DFT results

crystal & space group & method & result \\
\hline
Fr2PbCl6 & Fm-3m & r2SCAN+rVV10 shifted to the HSE06 gap & refractive index n (λ → ∞) 1.85; high-frequency dielectric constant 3.43; refractive index at a wavelength of 589 nm 1.93; direct absorption edge (α = 1 μm⁻¹) 2.75 eV; theoretical blueshift of the absorption onset from the bandgap 0.23 eV; direct absorption edge (α = 10 μm⁻¹) 3.44 eV \\
MnSe₅Zn₄ & R3m & r2SCAN shifted to the HSE06 gap & refractive index n (λ → ∞) 2.45; high-frequency dielectric constant 5.99; refractive index at a wavelength of 589 nm 2.61; birefringence Δn at long wavelengths 0.015; birefringence value (Δn) at λ = 589 nm 0.023; direct absorption edge (α = 1 μm⁻¹) 2.56 eV \\
Cs₂HfPm₂Te₆ & C2/m & r2SCAN+rVV10 shifted to the HSE06 gap & refractive index n (λ → ∞) 2.61; high-frequency dielectric constant 6.80; refractive index at a wavelength of 589 nm 3.27; birefringence Δn at long wavelengths 0.283; birefringence value (Δn) at λ = 589 nm 0.858; direct absorption edge (α = 1 μm⁻¹) 2.22 eV \\
C₄H₉B₅La₂O₁₅ & Cc & r2SCAN+rVV10 shifted to the HSE06 gap & refractive index n (λ → ∞) 1.63; high-frequency dielectric constant 2.67; refractive index at a wavelength of 589 nm 1.65; birefringence Δn at long wavelengths 0.011; birefringence value (Δn) at λ = 589 nm 0.012; V-number 66 \\
Co₃La₄O₉ & Pnma & r2SCAN+U shifted to the HSE06 gap & refractive index n (λ → ∞) 2.12; high-frequency dielectric constant 4.50; refractive index at a wavelength of 589 nm 2.18; birefringence Δn at long wavelengths 0.041; birefringence value (Δn) at λ = 589 nm 0.044; V-number 26 \\
Ti(AsO4)F & C2/c & r2SCAN shifted to the HSE06 gap & refractive index n (λ → ∞) 1.91; high-frequency dielectric constant 3.63; refractive index at a wavelength of 589 nm 1.96; birefringence Δn at long wavelengths 0.182; birefringence value (Δn) at λ = 589 nm 0.207; V-number 24 \\
cubic NpO₇P₂ & - & r2SCAN shifted to the HSE06 gap & refractive index n (λ → ∞) 1.58; high-frequency dielectric constant 2.50; refractive index at a wavelength of 589 nm 1.60; V-number 45; direct absorption edge (α = 1 μm⁻¹) 3.97 eV; theoretical blueshift of the absorption onset from the bandgap 0.17 eV \\
C₁₄H₁₄N₂O₂S & P1̄ & r2SCAN+rVV10 shifted to the HSE06 gap & refractive index n (λ → ∞) 1.86; high-frequency dielectric constant 3.45; refractive index at a wavelength of 589 nm 1.95; birefringence Δn at long wavelengths 0.470; birefringence value (Δn) at λ = 589 nm 0.607; V-number 11 \\
Ca₄Mn₇O₂₄Sr₄Ti & Cm & r2SCAN+U shifted to the HSE06 gap & refractive index n (λ → ∞) 2.55; high-frequency dielectric constant 6.48; refractive index at a wavelength of 589 nm 2.88; birefringence Δn at long wavelengths 0.022; birefringence value (Δn) at λ = 589 nm 0.050; direct absorption edge (α = 1 μm⁻¹) 2.41 eV \\
Ba₂F₆Mn & I4/mmm & r2SCAN+U shifted to the HSE06 gap & refractive index n (λ → ∞) 1.57; high-frequency dielectric constant 2.46; refractive index at a wavelength of 589 nm 1.58; birefringence Δn at long wavelengths 0.010; birefringence value (Δn) at λ = 589 nm 0.011; V-number 75 \\
BiRaTl & P3m1 & r2SCAN+rVV10 shifted to the HSE06 gap & refractive index n (λ → ∞) 4.39; high-frequency dielectric constant 19.3; refractive index at a wavelength of 589 nm 4.32; birefringence Δn at long wavelengths 0.878; birefringence value (Δn) at λ = 589 nm 0.316; direct absorption edge (α = 1 μm⁻¹) 1.00 eV \\
FPSrZn & P4/nmm & r2SCAN shifted to the HSE06 gap & refractive index n (λ → ∞) 2.54; high-frequency dielectric constant 6.44; refractive index at a wavelength of 589 nm 2.73; birefringence Δn at long wavelengths 0.226; birefringence value (Δn) at λ = 589 nm 0.317; direct absorption edge (α = 1 μm⁻¹) 3.25 eV \\
C₁₀H₁₁NO₄S & P1̄ & r2SCAN+rVV10 shifted to the HSE06 gap & refractive index n (λ → ∞) 1.76; high-frequency dielectric constant 3.10; refractive index at a wavelength of 589 nm 1.81; birefringence Δn at long wavelengths 0.325; birefringence value (Δn) at λ = 589 nm 0.388; V-number 18 \\
AcS₄U & C2/c & r2SCAN+rVV10 shifted to the HSE06 gap & refractive index n (λ → ∞) 2.58; high-frequency dielectric constant 6.64; refractive index at a wavelength of 589 nm 2.78; birefringence Δn at long wavelengths 0.304; birefringence value (Δn) at λ = 589 nm 0.359; direct absorption edge (α = 1 μm⁻¹) 2.48 eV \\
CeOsP₂ & R3̄m & r2SCAN shifted to the HSE06 gap & refractive index n (λ → ∞) 5.53; high-frequency dielectric constant 30.6; refractive index at a wavelength of 589 nm 4.43; birefringence Δn at long wavelengths 0.990; birefringence value (Δn) at λ = 589 nm 0.480; direct absorption edge (α = 1 μm⁻¹) 1.01 eV \\
HgBeS2 & Cm & r2SCAN shifted to the HSE06 gap & refractive index n (λ → ∞) 2.54; high-frequency dielectric constant 6.44; refractive index at a wavelength of 589 nm 2.78; birefringence Δn at long wavelengths 0.182; birefringence value (Δn) at λ = 589 nm 0.205; direct absorption edge (α = 1 μm⁻¹) 2.19 eV \\
Fr₂O₁₂Te₃Ti & R3̄m & r2SCAN shifted to the HSE06 gap & refractive index n (λ → ∞) 1.98; high-frequency dielectric constant 3.92; refractive index at a wavelength of 589 nm 2.04; birefringence Δn at long wavelengths 0.079; birefringence value (Δn) at λ = 589 nm 0.097; V-number 23 \\
Cd₂CsH₈K₃ & P3̄m1 & r2SCAN shifted to the HSE06 gap & refractive index n (λ → ∞) 1.68; high-frequency dielectric constant 2.82; refractive index at a wavelength of 589 nm 1.73; birefringence Δn at long wavelengths 0.029; birefringence value (Δn) at λ = 589 nm 0.039; V-number 18 \\
HLa₂N₃Ti & Immm & r2SCAN shifted to the HSE06 gap & refractive index n (λ → ∞) 3.23; high-frequency dielectric constant 10.4; refractive index at a wavelength of 589 nm 3.72; birefringence Δn at long wavelengths 0.609; birefringence value (Δn) at λ = 589 nm 1.278; direct absorption edge (α = 1 μm⁻¹) 0.88 eV \\
KAgSe2 & C2/c & r2SCAN+rVV10 shifted to the HSE06 gap & refractive index n (λ → ∞) 2.69; high-frequency dielectric constant 7.22; refractive index at a wavelength of 589 nm 3.68; birefringence Δn at long wavelengths 0.700; birefringence value (Δn) at λ = 589 nm 1.637; direct absorption edge (α = 1 μm⁻¹) 1.75 eV \\
Ce₃Cl₃O₆W & P6₃/m & r2SCAN+U shifted to the HSE06 gap & refractive index n (λ → ∞) 2.07; high-frequency dielectric constant 4.30; refractive index at a wavelength of 589 nm 2.12; birefringence Δn at long wavelengths 0.077; birefringence value (Δn) at λ = 589 nm 0.082; V-number 28 \\
BaO₆Sr₅ & C2/m & r2SCAN shifted to the HSE06 gap & refractive index n (λ → ∞) 1.85; high-frequency dielectric constant 3.40; refractive index at a wavelength of 589 nm 1.88; birefringence Δn at long wavelengths 0.001; birefringence value (Δn) at λ = 589 nm 0.001; V-number 35 \\
hexagonal Y(OH)3 & P63/m & r2SCAN shifted to the HSE06 gap & refractive index n (λ → ∞) 1.73; high-frequency dielectric constant 2.99; refractive index at a wavelength of 589 nm 1.75; birefringence Δn at long wavelengths 0.022; birefringence value (Δn) at λ = 589 nm 0.025; V-number 59 \\
F₄MgO₈V₄ & P1 & r2SCAN+U shifted to the HSE06 gap & refractive index n (λ → ∞) 2.05; high-frequency dielectric constant 4.20; refractive index at a wavelength of 589 nm 2.15; birefringence Δn at long wavelengths 0.244; birefringence value (Δn) at λ = 589 nm 0.282; direct absorption edge (α = 1 μm⁻¹) 2.46 eV \\